compound & case & theory & remark & result \\
\hline
PH adsorbed on the Ru (0001) facet & - & r²SCAN+rVV10//rev-vdW-DF2 & the same calculation in rev-vdW-DF2 missed its lab check & formation energy (against PH3(g) and H2(g)) -2.50 eV \\
CCHO adsorbed on the Mo (111) facet & - & RPBE//rev-vdW-DF2 & the same calculation in rev-vdW-DF2 missed its lab check & formation energy (against CH4(g), H2O(g) and H2(g)) 2.09 eV \\
low-density amorphous InGaZnO$_{4}$ (4.75 g/cm³) containing one interstitial O$_{2}$ molecule & at a site beside a void where it rests at charge 0 as a triplet O2 molecule, with O bonded to no metal, and O bonded to no metal, Fermi level at the conduction band minimum, against O2 gas & DFT-r2SCAN & a learned potential made the glass; not checked against measurements, and a related check on crystals missed; without dispersion; one site in one model & formation energy (charge 0) -0.16 eV; formation energy (charge -1) -0.18 eV \\
CHCHCHC(CH)CHC adsorbed on Rh(111) already carrying 3.0 I adatoms per square nanometre & 1.01 nm² cell & RPBE//rev-vdW-DF2 & the same calculation in rev-vdW-DF2 missed its lab check on clean surfaces & formation energy (against CH4(g) and H2(g)) 10.34 eV; change in adsorption energy from the clean surface (positive if weaker) 0.97 eV \\
CHCCCHCHC adsorbed on Ir(211) already carrying 5.5 O adatoms per square nanometre & 1.09 nm² cell & r²SCAN+rVV10//rev-vdW-DF2 & the same calculation in rev-vdW-DF2 missed its lab check on clean surfaces & formation energy (against CH4(g) and H2(g)) 7.65 eV; change in adsorption energy from the clean surface (positive if weaker) 1.41 eV \\
cyclo[CH(SiCl)CHCHCHCH] on Si-terminated tetragonal MoSi$_{2}$(112) & - & r²SCAN+rVV10//rev-vdW-DF2 & the same calculation in rev-vdW-DF2 missed its lab check; the surface itself rearranges & formation energy (against HCl(g), SiH4(g), CH4(g) and H2(g)) 4.17 eV \\